Calculated properties

Task: estimate the r2SCAN+rVV10 result for a film of Mo (110) on ilmenite-type MgTiO$_3$ (0001) (remark: this method failed a lab check: a work of adhesion's change between two substrates).
Answer: work of separation 1.56 J/m², work of adhesion (at most twice the metal's surface energy) 1.56 J/m² and contact angle 123 degrees

Q: What does r2SCAN+rVV10 give for tetragonal MoSi$_2$ (110) on trigonal Pr$_2$O$_2$S (0001) (remark: this method failed a lab check: work of separation)?
A: The work of separation is 1.28 J/m².